Computed values

α-cristobalite SiO2(101) with 4.9 single silanols per nm², etch step (*O)SiF3 + ClF3(g) → *OClF2 + SiF4(g) (ClF3 breaking the last Si-O back bond; once the site has reacted with 2 HF), 1.63 nm² cell by r2SCAN+rVV10 → change in the cell's outward dipole (after the step, with any gaseous product gone, from the surface before the step) -0.14 e Å
H-Si(110) surface with each top Si atom singly terminated, etch step (*Si)Si(OH)3 + H2O2(g) → *Si(OH) + Si(OH)4(g) (H2O2 breaking the last Si-Si back bond; once the site has reacted with 2 H2O), 1.25 nm² surface cell by r2SCAN+rVV10 (remark: may include the relief of strain in an etched pit) → change in the cell's outward dipole (after the step, with any gaseous product gone, from the surface before the step) -0.03 e Å
germanium (100)-(2×1) surface whose dimers each carry one OH and one H, with OH always on the same side of the row, etch step (*Ge)2(*GeH)Ge(OH) + HCl(g) → (*Ge)(*GeH)GeCl(OH) + *GeH (HCl breaking the Ge-Ge back bond), at the Ge coordinated before reaction to one O (1.80 Å) and three Ge (2.44, 2.45, 2.52 Å), the 2.45 Å bond breaking, 1.28 nm² cell by r2SCAN+rVV10 (remark: the saddle covers only a later part of the step) → change in the cell's outward dipole (at the transition state, from the surface before the step) -0.04 e Å, Hirshfeld charge of the reacting Cl atom (at the transition state) -0.15 e, Hirshfeld charge of the reacting H atom (at the transition state) 0.02 e
clean GaAs(110), etch step *GaF + HF(g) → *GaF-F + H (on 1 As) (HF splitting its H-F bond; once the site has reacted with 1 HF), 1.35 nm² surface cell by r2SCAN+rVV10 (remark: the saddle covers only a later part of the step) → change in the cell's outward dipole (at the transition state, from the surface before the step) -0.03 e Å